First-principles data

According to DFT-PBEsol, NiAs-type nickel monotelluride (10-10) (space group P6_3/mmc) (film thickness 13.8 Å) has a work function of 4.7 eV. At the DFT-PBEsol level, the (001) surface of PdAu (space group P2/m) (4.6 Å film) shows a surface energy of 1.4 J/m². At the DFT-PBE level, Pb4TeSe3 (space group R3m) shows a formation energy of -0.5 eV per atom. According to DFT-PBEsol, ordered SnSi1.5Ge0.5C2 (11-20) (space group R3m) (film thickness 5.1 Å) has a work function of 4.8 eV. According to DFT (LDA), the (10-10) surface of LiCu2Sn (space group P63/mmc) (7.3 Å film) has a density of states within about 0.2 eV of the Fermi level of 0.440 states/eV per atom. According to DFT-PBEsol, the (100) surface of InScO3 (space group C2/m) (5.7 Å film) has an electron affinity of 4.2 eV. According to DFT-r2SCAN, sudburyite (palladium monoantimonide) has a density of states within about 0.4 eV of the Fermi level of 0.429 states/eV per atom. At the RPBE level, the (010) surface of Sc2TiSiO7 (space group Cm) (13.2 Å film) (remark: doubtful: it includes the strain energy of another functional's geometry) shows a surface energy of 1.1 J/m². At the BLYP level, the Rb_{Cs} defect in cesium silver fluoride CsAgF3 (space group I4/mcm) (1 in every 6 substituted) (remark: doubtful: it includes the strain energy of another functional's geometry) shows a substitution energy of 0.1 eV. According to DFT-PBE, the neutral H_{i} defect in lanthanum gallium scandium oxide LaGaSc2O6 (space group R3) (periodic cell with 40 atoms) (remark: doubtful) has a net spin moment of the cell of 0.969 μB. At the DFT-r2SCAN level, ordered chalcopyrite zinc tin diphosphide shows a theoretical band gap of 1.3 eV. As measured, ZnSnP2 (I-42d) has a band gap of 1.66 eV. At the DFT-PBE level, ordered Mg0.5Zn0.5Te (110) (space group Pmc2_1) (film thickness 11.6 Å) shows an ionization potential of 5.5 eV.